DFT results

crystal; space group; functional; remark; direct absorption onset at α = 1 μm⁻¹ [eV]; theoretical E_onset − Eg [eV]; direct absorption onset at α = 10 μm⁻¹ [eV]; coefficient of direct absorption for 589 nm light [per μm]; theoretical maximum power conversion efficiency of a 0.5 μm thick solar cell from direct absorption [%]
K2RaNb2O7; I4/mmm; r²SCAN shifted to the HSE06 gap; -; 4.00; 1.31; 4.09; 0.00; 0.7
CsMnZrF7; Cmcm; r²SCAN+U shifted to the HSE06 gap; -; 7.25; 1.20; 7.35; 0.00; 0.0
β-Zn2(SeO3)Cl2; -; r²SCAN+rVV10 shifted to the HSE06 gap; -; 5.84; 0.17; 6.01; 0.00; 0.0
Y(OH)2Cl; P21/m; r²SCAN+rVV10 shifted to the HSE06 gap; -; 7.06; 0.86; 7.28; 0.00; 0.0
KCoScCl6; C2; r²SCAN+U+rVV10 shifted to the HSE06 gap; -; 4.59; 0.11; 5.18; 0.00; 0.0
K2UBr5; Pnma; r²SCAN+U shifted to the HSE06 gap; -; 3.13; 0.01; 3.66; 0.00; 3.1
LiAgRhF5; C2/c; r²SCAN shifted to the HSE06 gap; -; 3.74; 0.22; 4.02; 0.00; 0.4
Li2ZnSiSe4; I-4; r²SCAN shifted to the HSE06 gap; -; 3.82; 0.07; 4.17; 0.00; 0.3
C26H39Cl2N2O4Y; C2; r²SCAN+rVV10 shifted to the HSE06 gap; -; 4.45; 0.41; 4.51; 0.00; 0.0
CuMg2TeO6; P1; r²SCAN shifted to the HSE06 gap; -; 3.85; 0.08; 3.88; 0.00; 0.2
SrTiF5; C2/c; r²SCAN+U shifted to the HSE06 gap; -; 4.23; 0.68; 7.66; 0.00; 0.1
KYHg2F8; Pmmm; r²SCAN shifted to the HSE06 gap; -; 4.87; 0.74; 5.75; 0.00; 0.0
BaB2S4; Cc; r²SCAN shifted to the HSE06 gap; -; 3.83; 0.14; 4.27; 0.00; 0.2
FrNb(AsO4)2; C2/m; r²SCAN shifted to the HSE06 gap; -; 4.45; 0.22; 5.01; 0.00; 0.0
Cs2MnSiSe4; Fddd; r²SCAN+rVV10 shifted to the HSE06 gap; -; 3.42; 0.23; 4.22; 0.00; 1.6
Ca2BiO2(AsO4); Cmc2_1; r²SCAN shifted to the HSE06 gap; -; 4.93; 0.40; 5.63; 0.00; 0.0
Gd2Te4O11; C2/c; r²SCAN shifted to the HSE06 gap; -; 4.78; 0.13; 4.88; 0.00; 0.0
GdVO2(SeO3)2; P21/m; r²SCAN shifted to the HSE06 gap; -; 2.75; 0.00; 3.14; 0.00; 7.8
RbNaB2Cl8; R-3m; r²SCAN+rVV10 shifted to the HSE06 gap; -; 7.46; 0.51; 7.82; 0.00; 0.0
Rb2AgCl3; Pnma; r²SCAN+rVV10 shifted to the HSE06 gap; -; 4.55; 0.04; 5.64; 0.00; 0.0
BaNiTeO6; P312; r²SCAN+U shifted to the HSE06 gap; -; 3.22; 0.06; 3.43; 0.00; 2.7
Ga5O7(OH); P6_3mc; r²SCAN shifted to the HSE06 gap; -; 4.68; 0.32; 5.74; 0.00; 0.0
Cs3Sr2CaCl9; P-3m1; r²SCAN+rVV10 shifted to the HSE06 gap; -; 6.76; 0.22; 7.39; 0.00; 0.0
NaScV2O7; C2; r²SCAN shifted to the HSE06 gap; -; 4.75; 0.04; 4.88; 0.00; 0.0
Tl2BiInCl6; R3; r²SCAN+rVV10 shifted to the HSE06 gap; -; 3.27; 0.50; 3.30; 0.00; 2.0
SmMn2O5; Pbam; r²SCAN+U shifted to the HSE06 gap; 4f levels left out; 3.36; 0.26; 3.66; 0.00; 2.1
K2PbHgF8; P2/m; r²SCAN shifted to the HSE06 gap; -; 4.69; 0.22; 5.77; 0.00; 0.0
B2H6; P2_1/c; r²SCAN+rVV10 shifted to the HSE06 gap; -; 6.95; 0.15; 7.24; 0.00; 0.0
BaMgHgCl6; P312; r²SCAN+rVV10 shifted to the HSE06 gap; -; 4.55; 0.31; 5.14; 0.00; 0.0
NaNbO3; Pna2_1; r²SCAN shifted to the HSE06 gap; -; 4.26; 0.38; 4.54; 0.00; 0.0
Ra3HfSn2O9; P-3m1; r²SCAN shifted to the HSE06 gap; -; 4.07; 0.17; 5.05; 0.00; 0.0
Rb2BeSiSe4; Fddd; r²SCAN+rVV10 shifted to the HSE06 gap; -; 3.72; 0.44; 4.54; 0.00; 0.5